Calculated properties

| Crystal | Symmetry | Case | Method | Remark | Result |
|---|---|---|---|---|---|
| WMoN2 | P3m1 | P3m1 ordered phase, 12% dissimilar pairs | PET-OMat-S (machine-learned potential) | - | atomic volume 10 Å³ per atom |
| Sb2Sr2CaFe2O8 | I4/mmm | - | PBE+D3(BJ) | doubtful: the average over energy may be far from the value at the Fermi level itself, and can even change the other way | D(E) averaged from about 0.4 eV below to about 0.4 eV above E_F 0.295 states/eV per atom; DOS spin polarization near E_F -50.41 % |